Calculated properties

Crystal, Symmetry, System, Method, Remark, Result
Ga2Mg6Zn, #189, -, LDA, -, calculated band gap 0.0 eV
MoRu7, P-6m2, -, r2SCAN, -, volume 14 Å³ per atom
HfSeTe7Zr3, #6, -, r2SCAN+D3(BJ), -, lattice constant a 6.850 Å; lattice constant b 3.958 Å; lattice constant c 13.41 Å
AlGa7N6P2, #156, "neutral phosphorus vacancy (next to 4 Ga), 48-atom cell, from the pure elements", PET-OMAD-S (machine-learned potential), -, formation energy -0.9 eV
HgCrF6, R-3, "neutral Cr vacancy, 32-atom cell", r2SCAN, -, net spin moment of the cell 2 μB; largest spin moment on one atom 0.958 μB
Ag3Au12Mn, #123, "neutral manganese-on-gold antisite defect (site 3 of 5), 32-atom cell", r2SCAN, -, mean outward shift of the defect site's first shell of neighbours -0.025 Å; largest shift of a host atom 0.046 Å
CaRbSb(100) slab, #129, 8.0 Å film, PBEsol, -, ionization energy 3.5 eV
Sn2Ta(101) slab, #140, 10.8 Å film, MS-PBEl, -, density of states within about 0.2 eV of the Fermi level 0.571 states/eV per atom
Al6La2Pd, #164, -, r2SCAN, -, volume 21 Å³ per atom
CaF4Pd, #140, "calcium-site strontium, 1 in 4", PBEsol, -, substitution energy -0.1 eV
In3N6Sc2Y, #8, "neutral nitrogen vacancy (next to 3 In, 2 Sc and 1 Y), 24-atom cell", TPSS, doubtful, net spin moment of the cell 0.000 μB; largest spin moment on one atom 0.000 μB
As5Ga6Sb, #157, -, r2SCAN, -, electron effective mass 0.06 electron masses